Computed values

non-crystalline InGaZnO4 with OH, rearranged, then with 3.4 bromine per nm² replacing OH, recoil ejection of Zn from the surface, kick along the outward normal to the Zn atom, which has 3 Zn-O and 1 Zn-Br bonds to the surface and lies 1.80 Å below the highest atom, 1.16 nm² cell at 0 K, one trajectory after a recoil of 13.34 eV by r²SCAN molecular dynamics (remark: a learned potential made the glass) -> force pulling the Zn back (at 8.54 fs) 2.88 eV/Å, force pulling the Zn back (at 17.52 fs) 4.12 eV/Å, force pulling the Zn back (at 26.52 fs) 2.64 eV/Å, force pulling the Zn back (at 37.02 fs) 2.23 eV/Å, force pulling the Zn back (at 47.52 fs) 2.69 eV/Å, force pulling the Zn back (at 59.52 fs) 3.29 eV/Å